Crystal & Symmetry & Case & Method & Result \\
\hline
MgScInSi & Pmmm & - & DFT (r2SCAN) & D$_{calc}$ 4.523 g/cm3; mean nearest-neighbour distance 2.948 angstrom; unit-cell parameter a 4.103 angstrom; lattice parameter b 4.233 angstrom; c-axis lattice parameter 4.484 angstrom; mean distance d$_{avg}$ of the 12 nearest atoms from the Si site 3.023 angstrom \\
In$_5$P$_2$As$_2$Sb & Cm & -0.8% [100] uniaxial strain & DFT (r2SCAN) & strain energy 0.524 meV/atom; longitudinal stress in uniaxial tension (+) or compression (−) -0.736 GPa \\